## gas-phase reaction PtCl2 → PtCl + Cl
a collision-limit estimate on CCSD(T)//PBE0-D3(BJ) results
remark: not checked against measurements; spin-orbit coupling is treated only roughly; the program warned about an electronic state
upper limit of log10 k∞ (k∞ in s⁻¹) at 200 °C: -19.6
upper limit of log10 k∞ (k∞ in s⁻¹) at 300 °C: -13.2
upper limit of log10 k∞ (k∞ in s⁻¹) at 400 °C: -8.7

## the gas-phase reaction InCl2(Me-amd) → InCl2 + Me-amd, Me-amd: N,N'-dimethylacetamidinato
a collision-limit estimate on CCSD(T)//PBE0-D3(BJ) results
remark: not checked against measurements; the program warned about an electronic state
upper limit of log10 k∞ (k∞ in s⁻¹) at 200 °C: -18.4
upper limit of log10 k∞ (k∞ in s⁻¹) at 300 °C: -11.6
upper limit of log10 k∞ (k∞ in s⁻¹) at 400 °C: -6.9

## gas-phase reaction Ru(CO)4(NH3) → Ru(CO)4 + NH3
a collision-limit estimate on PBE0-D3(BJ) results
remark: not checked against measurements
upper limit of log10 k∞ (k∞ in s⁻¹) at 200 °C: 8.1
upper limit of log10 k∞ (k∞ in s⁻¹) at 300 °C: 9.8

## gas-phase reaction Ti(NMe2)(OMe)3 → Ti(OMe)3 + NMe2
a collision-limit estimate on ωB97M-V//PBE0-D3(BJ) results
remark: not checked against measurements; unsure, as CCSD(T) disagrees
upper limit of log10 k∞ (k∞ in s⁻¹) at 200 °C: -10.3
upper limit of log10 k∞ (k∞ in s⁻¹) at 300 °C: -5.0
upper limit of log10 k∞ (k∞ in s⁻¹) at 400 °C: -1.3

## gas-phase reaction Sn(OAc)2 → Sn(OAc) + OAc
a collision-limit estimate on ωB97M-V//PBE0-D3(BJ) results
remark: not checked against measurements
upper limit of log10 k∞ (k∞ in s⁻¹) at 200 °C: -26.6
upper limit of log10 k∞ (k∞ in s⁻¹) at 300 °C: -18.6
upper limit of log10 k∞ (k∞ in s⁻¹) at 400 °C: -13.0